La1 Mg2 Pd2 (I4/mmm) by r²SCAN → average volume of lanthanum atoms by Bader partitioning 23.5 Å3, average volume of magnesium atoms by Bader partitioning 7.3 Å3, average volume of palladium atoms by Bader partitioning 34.7 Å3